DFT results

When VGa₃Sb₄ in P-43m (start: r²SCAN) is calculated with G₀W₀@r2SCAN, the fundamental gap from single-shot GW on top of r²SCAN is 0.89 eV, the G0W0/r2SCAN lowest spin-allowed direct bandgap is 1.00 eV, the energy separation between spin-up and spin-down conduction band edges from one-shot GW on r2SCAN is 0.00 eV and the valence band edge spin splitting (G0W0 on r2SCAN) is 0.00 eV.

We ran G₀W₀@r2SCAN on Ba₃NbO₆ in P1 (start: r²SCAN) and found that its fundamental gap from single-shot GW on top of r²SCAN is 2.57 eV, its G0W0/r2SCAN lowest spin-allowed direct bandgap is 2.59 eV, its energy separation between spin-up and spin-down conduction band edges from one-shot GW on r2SCAN is 2.72 eV and its valence band edge spin splitting (G0W0 on r2SCAN) is 0.11 eV.

When VO in Pmmn (start: r²SCAN) is calculated with G₀W₀@r2SCAN, the fundamental gap from single-shot GW on top of r²SCAN is 2.34 eV, the G0W0/r2SCAN lowest spin-allowed direct bandgap is 2.68 eV, the energy separation between spin-up and spin-down conduction band edges from one-shot GW on r2SCAN is 0.00 eV and the valence band edge spin splitting (G0W0 on r2SCAN) is 0.00 eV.

When Al₃CrO₆ in R3 (start: r²SCAN) is calculated with G₀W₀@r2SCAN, the fundamental gap from single-shot GW on top of r²SCAN is 5.53 eV, the G0W0/r2SCAN lowest spin-allowed direct bandgap is 5.53 eV, the energy separation between spin-up and spin-down conduction band edges from one-shot GW on r2SCAN is 0.00 eV and the valence band edge spin splitting (G0W0 on r2SCAN) is 0.00 eV.

When spinel CoRh₂O₄ (start: r²SCAN) is calculated with G₀W₀@r2SCAN, the fundamental gap from single-shot GW on top of r²SCAN is 1.87 eV, the G0W0/r2SCAN lowest spin-allowed direct bandgap is 1.90 eV, the energy separation between spin-up and spin-down conduction band edges from one-shot GW on r2SCAN is 0.00 eV and the valence band edge spin splitting (G0W0 on r2SCAN) is 0.00 eV.

When MgMnO3 in R-3 (start: r²SCAN) is calculated with G₀W₀@r2SCAN, the fundamental gap from single-shot GW on top of r²SCAN is 3.74 eV, the G0W0/r2SCAN lowest spin-allowed direct bandgap is 3.86 eV, the energy separation between spin-up and spin-down conduction band edges from one-shot GW on r2SCAN is 0.07 eV and the valence band edge spin splitting (G0W0 on r2SCAN) is 0.82 eV.

We ran G₀W₀@r2SCAN on CaCuO₂ in P4/mmm (start: r²SCAN) and found that its fundamental gap from single-shot GW on top of r²SCAN is 1.68 eV, its G0W0/r2SCAN lowest spin-allowed direct bandgap is 2.48 eV, its energy separation between spin-up and spin-down conduction band edges from one-shot GW on r2SCAN is 0.00 eV and its valence band edge spin splitting (G0W0 on r2SCAN) is 0.00 eV. Measurements on it find a band gap of 1.5 eV.